## Ta2NbMo3 [P4/mmm], (110) surface, 6.8 Å film
r²SCAN results
remark: doubtful
electronic density of states near the Fermi level (within about 0.2 eV): 1.026 states/eV per atom

## PtPd6Au2 [C2/m], (1 0 0) slab, t_film = 16.7 Å
BEEF-vdW results
electronic density of states near the Fermi level (within about 0.2 eV): 1.623 states/eV per atom

## Sc3CuO [Cmcm]
HSE results
electronic density of states near the Fermi level (within about 0.2 eV): 0.647 states/eV per atom

## Mg4Pd5Au [P4/mmm], (110) surface, 9.1 Å film
r²SCAN results
remark: doubtful
electronic density of states near the Fermi level (within about 0.2 eV): 0.355 states/eV per atom

## ScFeC2 [P4/nmm], (1 0 0) slab, t_film = 8.3 Å
HSE results
electronic density of states near the Fermi level (within about 0.2 eV): 0.164 states/eV per atom
degree of spin polarisation around E_F: -8.39 %
largest local magnetic moment (spin contribution): 3.053 μ_B

## Y2ZnIn [P4/mmm], (110) surface, 5.1 Å film
GGA-PBEsol results
remark: doubtful
electronic density of states near the Fermi level (within about 0.2 eV): 1.225 states/eV per atom

## Fe7GaAl4 [P-3m1], (10-10) slab, t_film = 10.5 Å
GGA-PBEsol results
electronic density of states near the Fermi level (within about 0.2 eV): 0.838 states/eV per atom
degree of spin polarisation around E_F: -41.40 %
largest local magnetic moment (spin contribution): 2.533 μ_B

## Y5HfN6 [C2/m], (010) surface, 15.2 Å film
r²SCAN results
electronic density of states near the Fermi level (within about 0.2 eV): 0.229 states/eV per atom

## Ga3NPSb [Imm2]
LDA results
electronic density of states near the Fermi level (within about 0.2 eV): 0.191 states/eV per atom

## CoRhAs2 [P21/m]
r2SCAN-L results
electronic density of states near the Fermi level (within about 0.2 eV): 0.621 states/eV per atom

## HfPdAgIn [F-43m], (1 1 0) slab, t_film = 9.3 Å
HSE results
electronic density of states near the Fermi level (within about 0.2 eV): 0.472 states/eV per atom

## Pd2P [Fm-3m], (1 1 1) slab, t_film = 9.8 Å
r²SCAN results
electronic density of states near the Fermi level (within about 0.2 eV): 0.540 states/eV per atom

## LaRhP [I41md], (1 1 0) slab, t_film = 5.8 Å
MS-PBEl results
electronic density of states near the Fermi level (within about 0.2 eV): 0.584 states/eV per atom

## Ta4Ga2C [Pbam], (100) surface, 10.8 Å film
r2SCAN+SOC results
electronic density of states near the Fermi level (within about 0.2 eV): 0.663 states/eV per atom

## YbAuIn2 [Cmcm]
GGA-PBEsol results
remark: doubtful
electronic density of states near the Fermi level (within about 0.2 eV): 2.141 states/eV per atom

## Ti2NbRu3, (110) film, about 9 Å thick ({110} on the underlying cubic axes), with Ir for the outermost Ru
vdW-DF3-opt1 results
electronic density of states near the Fermi level (within about 0.2 eV): 0.528 states/eV per atom

## Ca3ZnAl3Ge2 [P-62m], (10-10) slab, t_film = 18.1 Å
BEEF-vdW results
electronic density of states near the Fermi level (within about 0.2 eV): 0.348 states/eV per atom

## Fe2Pd7 [Fmmm], (0 0 1) slab, t_film = 11.6 Å
GGA-PBEsol results
electronic density of states near the Fermi level (within about 0.2 eV): 0.810 states/eV per atom
degree of spin polarisation around E_F: -43.57 %
largest local magnetic moment (spin contribution): 3.404 μ_B

## Pt2PdSn6 [P-3m1]
HSE results
electronic density of states near the Fermi level (within about 0.2 eV): 0.277 states/eV per atom

## SrPd2Sb [Pnma], (0 0 1) slab, t_film = 9.5 Å
HSE results
electronic density of states near the Fermi level (within about 0.2 eV): 0.352 states/eV per atom

## Mg2Rh [P-62m], (10-10) slab, t_film = 19.4 Å
HSE results
electronic density of states near the Fermi level (within about 0.2 eV): 0.271 states/eV per atom

## CuAl3 [R-3m], (11-20) surface, 5.6 Å film
GGA-PBEsol results
remark: doubtful
electronic density of states near the Fermi level (within about 0.2 eV): 0.356 states/eV per atom

## MgYCu2 [Fm-3m], (1 1 0) slab, t_film = 9.3 Å
r²SCAN results
electronic density of states near the Fermi level (within about 0.2 eV): 0.723 states/eV per atom

## YRhPdZn [F-43m], (1 1 0) slab, t_film = 4.5 Å
HLE17 results
electronic density of states near the Fermi level (within about 0.2 eV): 0.482 states/eV per atom